MgZn₂Te₃ (space group Cc)
functional: r2SCAN and r2SCAN+rVV10
remark: signs depend on the cell's orientation
electro-optical coefficient r33: 3.60 pm/V
electro-optical coefficient r11: -2.47 pm/V
electro-optical coefficient r62: 2.46 pm/V
electro-optical coefficient r21: 2.40 pm/V
electro-optical coefficient r42: -1.76 pm/V
electro-optical coefficient r23: -1.75 pm/V